Compound  Space group  Case  Method  Remark  Result
La2V2O7  I41/a  -  PBE+U  -  a-axis lattice constant 7.396 Å; lattice parameter c 10.42 Å
NbPBr  P6̄m2, hexagonal  biaxial ε∥ = -1%, (0001) plane  PBE+D3(BJ)  -  a-axis lattice constant 3.327 Å; lattice parameter c 24.30 Å; density 5.813 g/cc; ⟨dNN⟩ 2.547 Å; smallest first-neighbour distance of niobium 2.438 Å; first-shell Nb bond distance (max.) 2.681 Å
AlVO₄  P4̄2₁m, tetragonal  -  GGA-PBEsol  -  a-axis lattice constant 4.542 Å; lattice parameter c 5.615 Å; density 4.069 g/cc; ⟨dNN⟩ 1.802 Å
TaMoN₂  P6̄m2, hexagonal  under 2 GPa pressure  GGA-PBE  -  a-axis lattice constant 2.908 Å; lattice parameter c 11.37 Å; density 12.16 g/cc; ⟨dNN⟩ 2.193 Å; smallest first-neighbour distance of tantalum 2.205 Å; first-shell Ta bond distance (max.) 2.230 Å
Cs₃CuNiO₄  Cmcm, orthorhombic  -  PBE+U  -  a-axis lattice constant 6.492 Å; length of lattice vector b 10.33 Å; lattice parameter c 11.06 Å
WGeSiO₆  P2, monoclinic  uniaxial [001] strain of +3%  GGA-PBE  -  a-axis lattice constant 4.709 Å; length of lattice vector b 6.412 Å; lattice parameter c 5.500 Å; density 4.234 g/cc; ⟨dNN⟩ 1.707 Å; smallest first-neighbour distance of silicon 1.642 Å
HfGeO4  R-3m  -  GGA-PBEsol  doubtful  a-axis lattice constant 3.400 Å; lattice parameter c 17.79 Å
ScYN₂  P6̄m2, hexagonal  under 5 GPa pressure  GGA-PBEsol  -  a-axis lattice constant 3.814 Å; lattice parameter c 4.636 Å; density 4.602 g/cc; ⟨dNN⟩ 2.202 Å; average nearest-neighbor distance at the 5-coordinate Sc site 2.249 Å
CaLa₂Zr  P3̄m1, trigonal  -  GGA-PBE  -  a-axis lattice constant 3.583 Å; lattice parameter c 12.21 Å; density 5.005 g/cc; ⟨dNN⟩ 3.440 Å
CoP₄  Immm, orthorhombic  under 3 GPa pressure  GGA-PBEsol  -  a-axis lattice constant 3.218 Å; length of lattice vector b 4.749 Å; lattice parameter c 8.940 Å; density 4.445 g/cc; ⟨dNN⟩ 2.303 Å; smallest first-neighbour distance of cobalt 2.308 Å
Sr₂TiSnO₆  P4/mmm, tetragonal  -  GGA-PBEsol  -  a-axis lattice constant 5.617 Å; lattice parameter c 3.991 Å; density 5.774 g/cc; ⟨dNN⟩ 2.128 Å
CdGa2GeN4  I-4  +0.75% biaxial strain in the (001) plane  GGA-PBEsol  -  a-axis lattice constant 4.626 Å; lattice parameter c 9.161 Å; density 6.447 g/cc; ⟨dNN⟩ 1.947 Å; smallest first-neighbour distance of germanium 1.890 Å; first-shell Ge bond distance (max.) 1.890 Å